DFT results

SevenNet-l3i5 (machine-learned potential) run on EuOBr (R-3m) finished: bulk elastic modulus = 22 GPa
DFT (PBEsol) run on K2CdSnI6 (R3) finished: bulk elastic modulus = 19 GPa
r2SCAN meta-GGA run on IrPd2 (I4/mmm), constrained to the CoPd2 lattice finished: bulk elastic modulus = 329 GPa
r2SCAN meta-GGA run on Ba2Pt2Pd2As3 (I-4m2) finished: bulk elastic modulus = 95 GPa